Calculated properties

| crystal | space group | method | result |
|---|---|---|---|
| Mg₂CaSr₂ | P4/mbm | r2SCAN | elastic modulus c11 29.1 GPa; elastic modulus c12 12.7 GPa; elastic modulus c13 18.0 GPa; elastic modulus c33 22.3 GPa; elastic modulus c44 16.4 GPa; elastic modulus c66 10.1 GPa |
| C9H6S2 | P-1 | r2SCAN+rVV10 | elastic modulus c44 9.0 GPa; elastic modulus c55 4.2 GPa; elastic modulus c66 7.4 GPa; elastic modulus c14 2.0 GPa; elastic modulus c15 -0.6 GPa; elastic modulus c16 -0.6 GPa |